Calculated properties

At the r2SCAN level, hexagonal Mg₅Au₃ intermetallic (space group P6₃/mcm, hexagonal) shows a DOS at E_F with SOC of 0.36 per eV per atom. According to r2SCAN, NbNi2Pt2 (space group C2/c) has an electronic density of states at the Fermi level N(E_F) of 0.83 per eV per atom.